Calculated properties

Within r²SCAN+SOC, LaYAl2 [P4/mmm] is found to have a N(E) within ~0.4 eV of EF of 0.452 states/eV per atom.
A (110)-cut slab of NbCu2 (film thickness ~10 Å, {100}-oriented with respect to the parent cubic axes, Ag in place of the outermost Cu) was studied in vdW-DF-cx, where its computed bandgap equals 0.00 eV.